Computed values

Q: What does GGA-PBEsol give for tetragonal TaLaGe (P4/nmm, no. 129) (in the LaZrGe lattice)?
A: The DOS near EF (about ±0.2 eV) is 0.870 states/eV per atom, the isotropically averaged Drude plasma energy is 2.479 eV, the Drude ħω_p (ab-plane component) is 2.736 eV, the intraband plasma energy for polarisation parallel to the c axis is 1.865 eV, the direction-averaged ρλ is 26.59 10⁻¹⁶ Ω m² and the ρ0λ within the basal plane is 22.64 10⁻¹⁶ Ω m².

Q: What does r2SCAN+rVV10 give for trigonal NbHfSe2Te2 (P-3m1, no. 164) (in the HfTiSe2Te2 lattice)?
A: The DOS near EF (about ±0.2 eV) is 0.537 states/eV per atom.

Task: estimate the HSE result for Hf2Mo (C2/m).
Answer: DOS near EF (about ±0.2 eV) 1.005 states/eV per atom and Fermi velocity averaged over the Fermi surface 4.046 10⁵ m/s

Task: estimate the BLYP result for tetragonal Zn4Pd3Ir (P4/mmm, no. 123).
Answer: DOS near EF (about ±0.2 eV) 0.246 states/eV per atom